Calculated properties

With PBEsol, we obtain for polar orthorhombic (Pca21) ZrO2 with Tb on 12.5% of the cation sites and compensating vacancies on 3.12% of the O sites (stress-free, one quasi-random Zr28Tb4O62 cell) (remark: not checked against measurements; a more distorted form of the stress-free polar phase is lower) a lattice parameter a of 5.275 angstrom, a b-axis lattice parameter of 5.096 angstrom and a unit-cell parameter c of 5.147 angstrom. Calculations on a surface Ta atom (bonded to 10 Ta, and to N and F of the adsorbate; 0.2 Å above the adsorbate-free surface's top heavy atom) beside reacted NF3 (split into N (on Ta) and 3 × F (on Ta)) on bare Ta(110) (coverage 0.81 per nm²) with r²SCAN on r²SCAN+rVV10 geometries (remark: other products may be lower) yield an initial-state Bader charge of Ta (no core hole) of 0.61 e and a QTAIM charge of Ta in the presence of the core hole, including the hole's charge of 0.04 e. With r²SCAN, we obtain for a Ga atom (bonded to 4 O; 3.34 Å from the defect) at an O vacancy (charge +2; the missing O was bonded to 2 Ga and 1 Zn; nearest metals Ga at 2.7 Å, Ga at 3.2 Å, Ga at 3.3 Å, Zn at 3.4 Å and Ga at 3.5 Å) in a-Ga-Zn-O (cation ratio Ga:Zn = 1:1) (remark: not checked against measurements; a learned potential made the glass; includes a lasting rearrangement of the glass; without the cell's charged background, about 0.2 eV higher per unit of positive charge; with the core hole its sign may differ) an initial-state contribution to the Ga 1s binding energy shift from the average over Ga atoms in the defect-free film of 0.42 eV and an initial-state Ga 1s core-level binding energy shift relative to the same atom in the defect-free structure of 0.05 eV. Calculations on the C(O)-Ca(Zr) complex in monoclinic ZrO2 (charge -2, on the O site with 3 Zr at 2.05 to 2.16 Å, atom: Ca with 6 O at 2.20 to 2.38 Å, part of the defect) with HSE06 ΔSCF on r²SCAN geometries (remark: such values missed their lab check, which had only other elements) yield a Ca 2p XPS chemical shift vs. Ca on the Zr site (q = -2) of 0.32 eV. Calculations on a Ga atom (bonded to 4 O; 2.06 Å from the defect) at an O vacancy with two H 2.7 and 4.2 Å away (charge +2; as one H on metal and a hydroxyl; the missing O was bonded to 3 Ga; the metals nearest to the vacant site are Ga at 2.0 Å, Ga at 2.1 Å, Ga at 2.4 Å, Ga at 2.8 Å and Ga at 3.4 Å) in amorphous Ga-Zn oxide (Ga:Zn = 5:1) with r²SCAN (remark: not checked against measurements; a learned potential made the glass; without the cell's charged background, about 0.2 eV higher per unit of positive charge; with the core hole its sign may differ) yield an initial-state contribution to the Ga 1s binding energy shift from the average over Ga atoms in the defect-free film of 0.42 eV and an initial-state Ga 1s core-level binding energy shift relative to the same atom in the defect-free structure of 0.60 eV. With harmonic transition-state theory on optB88-vdW//rev-vdW-DF2, we obtain for the elementary step cyclo[C(CH2CH3)(SiCl2)CHCHCHCH]* → (EtCp)* + SiCl2* on Ni/Si-terminated (010) NiSi in the b < a < c axis convention (remark: the same calculation in rev-vdW-DF2 missed its lab check on barriers) a log10 of the forward rate coefficient in s⁻¹ at 200 °C of 1.1, a log10 of the forward rate coefficient in s⁻¹ at 300 °C of 3.2, a log10 of the forward rate coefficient in s⁻¹ at 400 °C of 4.7 and a log10 of the site-normalized backward rate constant in s⁻¹ at unit coverages, 300 °C of 0.6. Calculations on a recoiling C atom in SiC in P63mc (4H polytype, on one of the polytype's inequivalent sites, bonded to 4 Si, 192-atom cell at 0 K, kicked along [-1 0.52 0.48 0.73], 45° from pointing at a bonded neighbour, on a line that passes 0.9 Å from the Si atom 4.3 Å ahead, one trajectory after a recoil of 27.1 eV) with RPBE on r²SCAN geometries (remark: not checked against measurements) yield a trajectory's peak potential energy above that of the defect-free crystal of 21.95 eV. Calculations on a Ga atom (bonded to 4 O; 3.72 Å from the defect) at an O vacancy (charge +2; the missing O was bonded to 3 Ga and 1 Zn; nearest metals Ga at 2.4 Å, Ga at 2.4 Å, Ga at 2.5 Å, Zn at 2.7 Å and Zn at 3.0 Å) in a-Ga-Zn-O (cation ratio Ga:Zn = 2:1) with r²SCAN (remark: not checked against measurements; a learned potential made the glass; includes a lasting rearrangement of the glass; without the cell's charged background, about 0.2 eV higher per unit of positive charge; with the core hole its sign may differ) yield an initial-state contribution to the Ga 1s binding energy shift from the average over Ga atoms in the defect-free film of -0.20 eV and an initial-state Ga 1s core-level binding energy shift relative to the same atom in the defect-free structure of -0.36 eV. Calculations on Si_Sn in free-standing monolayer SnO with HSE06 (remark: an unsure charge correction; such values missed their lab check) yield a charge-state transition level (2+/+) referenced to the VBM of 1.66 eV, a charge-state transition level (2+/+) under the CBM of 2.33 eV and a (+2/+1) charge transition level relative to the vacuum level of -4.44 eV. Calculations on an O atom (bonded to 3 In and 1 Zn; 3.15 Å from the defect) at an O vacancy holding two H (charge 0; as two H on metals; the missing O was bonded to 3 In; nearest metals In at 2.0 Å, In at 2.3 Å, In at 2.5 Å, Zn at 2.9 Å and In at 3.4 Å) in a-In-Zn-O (cation ratio In:Zn = 5:1) with HSE06 on r²SCAN geometries (remark: such values missed their lab check; a learned potential made the glass; the sign means little, as η is near 1) yield a ¹⁷O quadrupolar coupling constant C_Q of -3.13 MHz. Calculations on a free-standing 1.13 nm thick (10-11) film of TaSi2 in P6222 (29 atomic layers, both faces Si-terminated and cut 0.67 Å above the next Si layer, 300 K, current along [1-210]) with PBEsol on rescaled r²SCAN geometries (remark: not checked against measurements) yield a ballistic conductance per unit width for a Fermi level shift of -0.2 eV of 4.41 G₀/nm, a ballistic conductance per unit width for a Fermi level shift of -0.1 eV of 3.71 G₀/nm, a ballistic conductance per unit width for a Fermi level shift of +0.1 eV of 2.99 G₀/nm and a ballistic conductance per unit width for a Fermi level shift of +0.2 eV of 2.20 G₀/nm. Calculations on Mg on Zn's site next to W on In's site in InGaZnO4 in P2/m (Ga and Zn ordered in rows, charge +1, spin 1, on the In site with 6 O at a mean 2.19 Å, about C1 symmetry, nucleus: O with 1 W at 2.02 Å, 1 Mg at 2.05 Å and 2 In at 2.20 to 2.26 Å, 2.02 Å from the atom with the most spin) with r²SCAN on HSE06 geometries (remark: sensitive to the k-mesh; in a test radical the isotropic part was over 25% off the all-electron value) yield an isotropic part of the ¹⁷O hyperfine tensor of -5.28 MHz and a ¹⁷O anisotropic hfi parameter (A∥ − a)/2 of -2.73 MHz. Calculations on the Si(La)-H(i) complex in A-La2O3 (charge +2, C1 but nearly Cs symmetry, atom: the defect's H, with 1 O and 3 La as neighbours) with r²SCAN (remark: may depend on the cell's size and k-points) yield a H···O distance to the nearest acceptor that the O–H bond points toward of 2.1 angstrom, a R(O···O) to the nearest acceptor faced by the O–H group of 2.92 angstrom and a donor–hydrogen–acceptor angle for O–H and the nearest acceptor it faces (O) of 142 deg. Calculations on an O atom (bonded to 3 In and 1 Ga; 3.69 Å from the defect) at interstitial H (charge +1; as a hydroxyl; nearest metals Zn at 2.5 Å, In at 2.5 Å, Ga at 2.7 Å, In at 2.7 Å and In at 2.9 Å) in amorphous multicomponent oxide with In, Ga and Zn cations in a mole ratio of 2:1:1 with r²SCAN (remark: such values missed their lab check; a learned potential made the glass; includes a lasting rearrangement of the glass) yield a ¹⁷O quadrupolar coupling constant C_Q of 2.02 MHz and an EFG tensor asymmetry of 0.83. With RPBE, we obtain for a single Ta atom adsorbed on Al(110) (remark: the same calculation in r2SCAN+rVV10 missed its lab check on metal adatoms; the adatom is metastable, as it's lower once it enters or rearranges the surface) an E_ad, free-atom reference (negative for exothermic adsorption) of -5.688 eV. With rev-vdW-DF2, we obtain for (CH3)2NNH2* → N(CH3)2* + NH2* on Mo(110) precovered with 10.7 F atoms/nm² (1.12 nm² cell) (remark: the layer has a lower arrangement that the search missed; the layer rearranges into a higher form than its reference, and a lower one may exist) a transition-state N–N bond length for the bond being broken of 1.90 angstrom, a magnitude of the imaginary vibrational wavenumber at the saddle point, slab kept rigid of 456 cm⁻¹, a net adsorbate charge at the transition state from Bader analysis of -0.06 e and a ZPE correction to the forward barrier of -0.13 eV. With DD-PBE0 on r²SCAN geometries, we obtain for an interstitial Co solute atom in hydrogenated amorphous silicon carbonitride SiCN:H (21% H) (charge 0, mean over cells' lowest sites) (remark: not checked against measurements; the glass is a bond-switching model; the guest binds to a flaw of the glass in some cells; the glass settled further in some cells) an E_sol vs. isolated Co atom of -2.77 eV. With r²SCAN+rVV10, we obtain for the reaction O(surface) + H2S(g) → S(surface) + H2O(g) on initially bare tetragonal SrTiO3(001), SrO-ended, after replacing 14.9 O per nm² by S (1.21 nm² cell) (remark: not checked against measurements; a rebuilt layer, which a real surface needn't reach; the slab may be too thin) an avg. reaction energy, zero to current coverage of 0.37 eV and a mean energy of reaction for raising the coverage from 9.9 per nm² to this value of 0.77 eV. With optB88-vdW//rev-vdW-DF2, we obtain for the reaction ZrCp2Cl2* + AlH2* → ZrCp2Cl* + AlH2Cl* on Al-terminated D023-ZrAl3(110) (remark: this method puts whole depositions too far uphill) a surface reaction energy ΔE, each adsorbate in its own cell of -0.67 eV. Calculations on a heterobilayer with PtS2 on top of polar CuBiP2S6 (√3×√3 on 1×1 cells, rotated by 30°, the polar layer strained to fit, the polar layer's dipole away from PtS2, which lies on its side without the Cu) with rev-vdW-DF2 (remark: not checked against measurements; this method probably binds layers somewhat too strongly) yield an interlayer adhesion energy of 18.36 meV Å⁻². With LAK ΔSCF on r²SCAN geometries, we obtain for a Ga atom (neighbours O at 1.80, 1.83 and 1.86 Å; H at 1.59 Å; nearest metal Ga at 3.03 Å; 1.59 Å from the defect) at an O vacancy holding two H (charge 0; as two H on metals; the missing O was bonded to 2 Ga and 1 Zn; nearest metals Ga at 1.6 Å, Ga at 2.1 Å, Zn at 2.1 Å, Ga at 3.2 Å and In at 3.5 Å) in amorphous multicomponent oxide with In, Ga and Zn cations in a mole ratio of 10:1:1 (remark: not checked against measurements; a learned potential made the glass; includes a lasting rearrangement of the glass) a Ga 2p core-level shift (CLS) from the mean Ga binding energy in the pristine film of -0.21 eV. With r²SCAN+rVV10, we obtain for InMe3 adsorbed on α-cristobalite SiO2(101) with 4.9 OCH3 per nm² (coverage 0.61 per nm², intact) (remark: at best metastable, as a reacted form is lower in r2SCAN+rVV10) a net atoms-in-molecules (Bader) charge on the adsorbate of -0.01 e and a vacuum level shift upon adsorption of 0.45 eV. With rev-vdW-DF2 on r²SCAN+rVV10 geometries, we obtain for one N2 molecule in a-GeSe2 (at one cell's lowest site, centred 3.3 Å from the nearest atom of the undisturbed glass, closest contact N to Se 3.42 Å) (remark: not checked against measurements; a learned potential made the glass) a gas insertion energy E_ins (w.r.t. the free gas, negative for binding) of -0.19 eV. Calculations on O3 at the mono-H-terminated Ge(111) surface, one H per topmost Ge (coverage 0.80 per nm², reacted: split into O (on Ge) and O2 (on Ge), 1 O-O bond opened) with ωB97M-V//r²SCAN+rVV10 (remark: not checked against measurements; other products may be lower) yield a reactive adsorption energy from the gas (negative if exothermic) of -5.07 eV. Calculations on Ba(Zn) in inverse spinel Zn2SnO4 in P4122, no. 91 (on the 4c site with 4 O neighbours at a mean 1.99 Å) with DD-RSH-CAM yield a 300 K emission peak width (FWHM) for capture of a CBM electron by the +1 charge state of 0.64 eV. With DD-PBE0 on HSE06 geometries, we obtain for Mg on Hf's site next to Y on Hf's site in HfZrO4 in Pc (polar orthorhombic phase, Hf and Zr in alternate (001) planes, charge 0, spin 1/2, about C1 symmetry, nucleus: Y with 7 O at 2.14 to 3.00 Å, part of the defect, 4.48 Å from the atom with the most spin) (remark: a lower, rearranged state exists) a Voronoi spin population of the atom of 0.000 electrons. With RPBE//rev-vdW-DF2, we obtain for the reaction Rh(MeCp)(chd)* → Rh(MeCp)* + chd* on Rh(211) precovered with 11.2 H per nm² (1.78 nm² cell, chd: 1,3-cyclohexadiene) (remark: DFT didn't follow the whole path; an earlier saddle may be higher) a transition-state energy relative to the gas-phase reactant of 1.86 eV. With LDA on r²SCAN+rVV10 geometries, we obtain for an m-HfO2 (-111) slab in vacuum (P21/c, 6 cation layers) (with 2 H2O taken up on each face, doped with 2 N for O and 1 O vacancy per 44 Å² cell, dopants in the second cation layer) (remark: not checked against measurements; sensitive to the arrangement of H) a change in vacuum-level offset upon doping (face nearer the dopants minus far face) of 0.28 eV. Calculations on an In atom (bonded to 5 O; 2.50 Å from the defect) at interstitial H (charge -1; as H on metal; nearest metals Ga at 1.5 Å, In at 2.5 Å, Ga at 2.6 Å, Ga at 3.1 Å and In at 3.4 Å) in a-In-Ga-O (cation ratio In:Ga = 2:1) with r²SCAN (remark: not checked against measurements; a learned potential made the glass; usually not the lowest form at this charge; includes a lasting rearrangement of the glass; without the cell's charged background, about 0.2 eV higher per unit of positive charge; with the core hole its sign may differ) yield an initial-state contribution to the In 1s binding energy shift from the average over In atoms in the defect-free film of 0.05 eV and an initial-state In 1s core-level binding energy shift relative to the same atom in the defect-free structure of 0.04 eV. Calculations on the reaction Si-O + HBr → Si-Br + H-O of one molecule with one Si-O bond in amorphous Hf2Si2O5N2 (at one 1.67 Å bond picked as typical, with the attacked Si bonded to 2 O and 2 N, and the leaving O to 2 Si at an angle of 129° to the bond, before the molecule comes) with r²SCAN+rVV10 (remark: a learned potential made the glass) yield a q_Bader(attacked Si) of 3.15 e and a Bader charge on the leaving O atom of -1.65 e. Calculations on a (335)-oriented cubic Ni surface in Fm-3m, no. 225 (unreconstructed, vicinal to (111)) with RPBE on rescaled PBEsol geometries (remark: not checked against measurements) yield a surface energy σ of 1.91 J/m^2. In the lab, Ni (Fm-3m) shows a mean surface energy of 2.28 J/m² (crystal-vapor). Calculations on a Pca2_1 Hf0.5Zr0.5O2 (111) slab in vacuum (6 cation layers) (polar axis c, Hf and Zr in alternate planes, with 1 × (OH⁻ added on the positive face and H⁺ added on the negative face), doped with 2 La for Hf and 1 O vacancy per 45 Å² cell, dopants in the outermost cation layer at the polarization's negative face) with LDA on r²SCAN+rVV10 geometries (remark: not checked against measurements; sensitive to the arrangement of H) yield a change in vacuum-level offset upon doping (positive-polarization face minus negative-polarization face) of 0.60 eV.